First-principles data

r2SCAN + T-matrix and Boltzmann transport gives a Zr-for-C substitution (Zr_{C}) in 3C-silicon carbide (F-43m) (neutral, Zr relaxed off the site, like an interstitial beside a vacancy, 1e20 defects/cm³) (remark: this method missed its lab check; may not be converged in the phonon mesh) a lattice thermal conductivity κL at 300 K for a boundary mean free path of 20 nm of 25.0 W m-1 K-1, a lattice thermal conductivity κL at 300 K for a boundary mean free path of 100 nm of 46.2 W m-1 K-1 and a lattice thermal conductivity κL at 300 K for a boundary mean free path of 1000 nm of 65.4 W m-1 K-1.